Simulation summary

crystal & space group & system & method & remark & result \\
\hline
SnMnSr$_{2}$O$_{6}$ & I4/m & +1.2% biaxial strain in the (001) plane & PBEsol+DMFT & - & largest lasting moment of a d shell in the paramagnet 2.982 μB; largest instantaneous moment of a d shell 3.179 μB \\
IrRh$_{3}$Mg$_{4}$ & R$\bar{3}$m & - & PBEsol+DMFT & - & largest lasting moment of a d shell in the paramagnet 0.063 μB; largest instantaneous moment of a d shell 1.007 μB; mass enhancement of the quasiparticles 1.095 \\
TiSi$_{2}$C$_{3}$ & Pmm2 & - & PBEsol+DMFT & - & largest lasting moment of a d shell in the paramagnet 0.006 μB; largest instantaneous moment of a d shell 1.436 μB \\
AlNb$_{5}$ & Cmmm & - & PBEsol+DMFT & - & largest lasting moment of a d shell in the paramagnet 0.137 μB; largest instantaneous moment of a d shell 1.754 μB; mass enhancement of the quasiparticles 1.110 \\
CuCsF$_{5}$ & C2/m & on the lattice of CsAgF5 & PBEsol+DMFT & - & largest lasting moment of a d shell in the paramagnet 0.205 μB; largest instantaneous moment of a d shell 1.118 μB; mass enhancement of the quasiparticles 1.649 \\
Zn$_{2}$BeMnO$_{4}$ & I$\bar{4}$2m & - & PBEsol+DMFT & - & largest lasting moment of a d shell in the paramagnet 4.819 μB; largest instantaneous moment of a d shell 4.837 μB \\
Au$_{2}$NiSi & I4/mmm & - & PBEsol+DMFT & - & largest lasting moment of a d shell in the paramagnet 0.138 μB; largest instantaneous moment of a d shell 0.972 μB; mass enhancement of the quasiparticles 1.356 \\
β-PdBi$_{2}$ & - & - & PBEsol+DMFT & - & largest lasting moment of a d shell in the paramagnet 0.016 μB; largest instantaneous moment of a d shell 0.688 μB; mass enhancement of the quasiparticles 1.008 \\
CrB-type NiB & - & - & PBEsol+DMFT & - & largest lasting moment of a d shell in the paramagnet 0.030 μB; largest instantaneous moment of a d shell 1.054 μB; mass enhancement of the quasiparticles 1.167 \\
L12 Ni3Ge & Pm-3m & -0.8% uniaxial strain along [111] & PBEsol+DMFT & - & largest lasting moment of a d shell in the paramagnet 0.084 μB; largest instantaneous moment of a d shell 1.004 μB; mass enhancement of the quasiparticles 1.545 \\
TiIrCoAl & F-43m & at 4 GPa & PBEsol+DMFT & - & largest lasting moment of a d shell in the paramagnet 0.682 μB; largest instantaneous moment of a d shell 1.544 μB; mass enhancement of the quasiparticles 2.131 \\
Ti3ZnAl3Si2 & P-62m & - & PBEsol+DMFT & - & largest lasting moment of a d shell in the paramagnet 0.209 μB; largest instantaneous moment of a d shell 1.675 μB; mass enhancement of the quasiparticles 1.226 \\
CsCl-type CoSi & - & -1.5% biaxial strain in the (001) plane & PBEsol+DMFT & - & largest lasting moment of a d shell in the paramagnet 0.249 μB; largest instantaneous moment of a d shell 1.311 μB; mass enhancement of the quasiparticles 1.444 \\
Pt$_{3}$VY$_{2}$ & R$\bar{3}$m & - & PBEsol+DMFT & - & largest lasting moment of a d shell in the paramagnet 1.576 μB; largest instantaneous moment of a d shell 2.372 μB; mass enhancement of the quasiparticles 1.870 \\
Au$_{5}$Co & Cmmm & - & PBEsol+DMFT & not the ground state & largest lasting moment of a d shell in the paramagnet 1.875 μB; largest instantaneous moment of a d shell 1.955 μB \\
TaMoCN & Imm2 & - & PBEsol+DMFT & - & largest lasting moment of a d shell in the paramagnet 0.000 μB; largest instantaneous moment of a d shell 1.695 μB; mass enhancement of the quasiparticles 1.065 \\
Zn$_{3}$Rh$_{2}$La & P6/mmm & - & PBEsol+DMFT & - & largest lasting moment of a d shell in the paramagnet 0.052 μB; largest instantaneous moment of a d shell 1.072 μB; mass enhancement of the quasiparticles 1.052 \\
Ga$_{5}$FeHf & P4/mmm & -3.6% uniaxial strain along [100] & PBEsol+DMFT & - & largest lasting moment of a d shell in the paramagnet 0.232 μB; largest instantaneous moment of a d shell 1.680 μB; mass enhancement of the quasiparticles 1.198 \\
CuBa$_{4}$NaC$_{2}$O$_{10}$ & I$\bar{4}$2m & - & PBEsol+DMFT & - & largest lasting moment of a d shell in the paramagnet 0.018 μB; largest instantaneous moment of a d shell 0.811 μB \\
C15 Co$_{2}$Nb & Fd$\bar{3}$m & - & PBEsol+DMFT & - & largest lasting moment of a d shell in the paramagnet 0.250 μB; largest instantaneous moment of a d shell 1.755 μB; mass enhancement of the quasiparticles 1.395 \\
B19 IrMo & Pmma & - & PBEsol+DMFT & - & largest lasting moment of a d shell in the paramagnet 0.102 μB; largest instantaneous moment of a d shell 1.757 μB \\
Ca2CuO3 & Immm & +1.5% uniaxial strain along [001] & PBEsol+DMFT & - & largest lasting moment of a d shell in the paramagnet 0.758 μB; largest instantaneous moment of a d shell 0.908 μB \\
Cu$_{2}$Mo & I4/mmm & - & PBEsol+DMFT & - & largest lasting moment of a d shell in the paramagnet 0.151 μB; largest instantaneous moment of a d shell 1.776 μB; mass enhancement of the quasiparticles 1.097 \\
NbVW & Imma & - & PBEsol+DMFT & - & largest lasting moment of a d shell in the paramagnet 0.092 μB; largest instantaneous moment of a d shell 1.849 μB; mass enhancement of the quasiparticles 1.150 \\